Simulation summary

compound	theory	remark	harmonic heat capacity (500 K) [J/(g K)]	harmonic heat capacity (600 K) [J/(g K)]
amorphous (SnO2)0.626(SiO2)0.257(In2O3)0.117	r²SCAN+rVV10	a learned potential made the glass	0.492	0.512
amorphous Co58Nb18Si17Al7	DFT (r2SCAN)	a learned potential made the glass; some cells are partly ordered	0.417	0.422